Simulation summary

We ran r2SCAN+rVV10 on TiC(100) (Fm-3m) deposited on TaB₂(10-12) (P6/mmm) and found that its work of separation is 3.91 J/m², its shortest distance across is 1.68 Å and its contact potential is 0.464 eV.